* SnS2, nanosheet, two stacked monolayers, same orientation, sulfur above deeper-lying sulfur: rVV10 electron affinity (EA) 5.38 eV
* PtSe2, nanosheet, 2L, θ = 180°, Se atop Se: DFT-LDA electron affinity (EA) 4.69 eV
* WS2, nanosheet, parallel bilayer, S-on-S stacking: HSE electron affinity (EA) 3.94 eV
* Sb2Se3, nanosheet, two stacked monolayers, same orientation, selenium above deeper-lying selenium: revPBE+D3(BJ) electron affinity (EA) 4.76 eV
* MoSe2, nanosheet: GGA-PBE electron affinity (EA) 3.75 eV
* HfSe2, sheet, two layers, turned 180°, Se over Hf: DFT-LDA (remark: doubtful) electron affinity (EA) 5.35 eV
* GaS, sheet, two layers, parallel, S over S: r²SCAN+D3(BJ) electron affinity (EA) 3.70 eV
* Bi2S3, nanosheet, two stacked monolayers, same orientation, sulfur above deeper-lying sulfur: rev-vdW-DF2 electron affinity (EA) 5.54 eV